WC run on LaY5Ta2O14 in C2/m (remark: doubtful: it includes the strain energy of another functional's geometry) finished: formation energy referenced to the Cmcm phases of La3TaO7 and Y3TaO7 = -18.47 meV atom⁻¹